{"compound": "a-Al2O3 slab with 7.2 surface OH per nm²", "system": "tricarbonyl(trimethylenemethane)ruthenium adsorbed on a full inhibitor layer of acetylacetone (enol) (bound by Hacac + OH* → C5H7O2* + H2O; 3.6 per nm²), 1.11 nm² cell", "method": "rev-vdW-DF2//r²SCAN+rVV10", "remark": "not checked against measurements; one patch of a glass that a learned potential made; the slab has a lower form", "molecular E_ads, negative for exothermic adsorption [eV]": -0.50}
{"compound": "bare molybdenum(110)", "system": "trimethylindium adsorbed on a full inhibitor layer of (dimethylamino)trimethylsilane (bound by SiMe3(NMe2) → SiC5H14N* + ½ H2; 2.0 per nm²), 1.54 nm² cell", "method": "rev-vdW-DF2//r²SCAN+rVV10", "remark": "not checked against measurements", "molecular E_ads, negative for exothermic adsorption [eV]": -0.36}
{"compound": "amorphous Si2N2O functionalized with NH2 at 1.7/nm², OH at 3.4/nm² and NH at 3.4/nm²", "system": "methylsilane adsorbed, 1.18 nm² cell", "method": "ωB97M-V//r²SCAN+rVV10", "remark": "not checked against measurements; one patch of a glass that a learned potential made; the slab has a lower form", "molecular E_ads, negative for exothermic adsorption [eV]": -0.44}
{"compound": "amorphous MoO3 with 4.1 OH per nm² (a model of molybdenum's native oxide)", "system": "tricarbonyl(trimethylenemethane)ruthenium adsorbed on a full inhibitor layer of acetic acid (bound by AcOH + OH* → C2H3O2* + H2O; 4.1 per nm²), 1.46 nm² cell", "method": "HSE06-D3(BJ)//r²SCAN+rVV10", "remark": "not checked against measurements; a structure isn't fully relaxed; one patch of a glass that a learned potential made; the reference layer relaxed to a lower form", "molecular E_ads, negative for exothermic adsorption [eV]": -0.59}
{"compound": "hydroxylated monoclinic ZrO2(-111), with 4.5 bridging OH per nm²", "system": "tetrakis(dimethylamido)hafnium adsorbed on a full inhibitor layer of (dimethylamino)trimethylsilane (bound by SiMe3(NMe2) + H* → SiC3H9* + C2H7N; 3.0 per nm²), 1.33 nm² cell", "method": "rev-vdW-DF2//r²SCAN+rVV10", "remark": "not checked against measurements", "molecular E_ads, negative for exothermic adsorption [eV]": -0.62}
{"compound": "a-Ta2O5 slab with 4.7 surface OH per nm²", "system": "tricarbonyl(trimethylenemethane)ruthenium adsorbed on a full inhibitor layer of aniline (bound by aniline + OH* → C6H6N* + H2O; 3.9 per nm²), less one molecule per cell,, 1.27 nm² cell", "method": "rev-vdW-DF2//r²SCAN+rVV10", "remark": "not checked against measurements; one patch of a glass that a learned potential made; the slab has a lower form", "molecular E_ads, negative for exothermic adsorption [eV]": -0.50}
{"compound": "amorphous Si3N4 with 4.3 NH2 and 4.3 NH per nm²", "system": "MoO2Cl2 adsorbed on a full inhibitor layer of 1,2-ethanedithiol (bound by ethanedithiol + NH2* → C2H5S2* + NH3; 3.4 per nm²), 1.16 nm² cell", "method": "r²SCAN+rVV10", "remark": "not checked against measurements; one patch of a glass that a learned potential made; the reference layer relaxed to a lower form; the slab has a lower form", "molecular E_ads, negative for exothermic adsorption [eV]": -0.70}
{"compound": "a-SiO2 slab with 4.1 surface OH per nm²", "system": "TaCl5 adsorbed on a full inhibitor layer of (dimethylamino)trimethylsilane (bound by SiMe3(NMe2) + H* → SiC3H9* + C2H7N; 2.8 per nm²), less one molecule per cell,, 1.45 nm² cell", "method": "optB88-vdW//r²SCAN+rVV10", "remark": "not checked against measurements; one patch of a glass that a learned potential made; the slab has a lower form", "molecular E_ads, negative for exothermic adsorption [eV]": -0.92}
{"compound": "O-terminated TiN(111) with 1 ML O on the sites of the next N layer and H on 1/3 of the O atoms", "system": "HfCl4 adsorbed, 0.93 nm² cell", "method": "optB88-vdW//r²SCAN+rVV10", "remark": "not checked against measurements; includes a surface proton's move", "molecular E_ads, negative for exothermic adsorption [eV]": -1.34}
{"compound": "amorphous HfO2 with 6.7 OH per nm²", "system": "tetrakis(tert-butoxo)hafnium adsorbed on a full inhibitor layer of acetylacetone (enol) (bound by Hacac + OH* → C5H7O2* + H2O; 3.3 per nm²), 1.19 nm² cell", "method": "HSE06-D3(BJ)//r²SCAN+rVV10", "remark": "not checked against measurements; crowded by its periodic images; one patch of a glass that a learned potential made", "molecular E_ads, negative for exothermic adsorption [eV]": -1.08}
{"compound": "Si(100)-(2×1):Cl with one Cl per dimer atom", "system": "tricarbonyl(2,3-dimethylbutadiene)ruthenium adsorbed, 1.18 nm² cell", "method": "rev-vdW-DF2//r²SCAN+rVV10", "remark": "not checked against measurements", "molecular E_ads, negative for exothermic adsorption [eV]": -0.47}
{"compound": "bare W(110)", "system": "tetraisopropoxohafnium adsorbed, 1.48 nm² cell", "method": "RPBE//r²SCAN+rVV10", "remark": "not checked against measurements", "molecular E_ads, negative for exothermic adsorption [eV]": -0.01}
{"compound": "bare copper(111)", "system": "butanoic acid adsorbed, 0.88 nm² cell", "method": "r²SCAN+rVV10", "molecular E_ads, negative for exothermic adsorption [eV]": -0.82}
{"compound": "bare C54-phase TiSi2(001)", "system": "MoCl5 adsorbed on a full inhibitor layer of pyridine (bound by pyridine → C5H4N* + H*; 3.8 per nm²), 1.57 nm² cell", "method": "optB88-vdW//r²SCAN+rVV10", "remark": "not checked against measurements; the slab has a lower form", "molecular E_ads, negative for exothermic adsorption [eV]": -2.57}
{"compound": "bare ruthenium(0001)", "system": "(1,3-cyclohexadiene)(p-cymene)ruthenium adsorbed on a full inhibitor layer of butanethiol (bound by BuSH → C4H9S* + ½ H2; 5.7 per nm²), less one molecule per cell,, 1.57 nm² cell", "method": "rev-vdW-DF2//r²SCAN+rVV10", "remark": "not checked against measurements", "molecular E_ads, negative for exothermic adsorption [eV]": -0.72}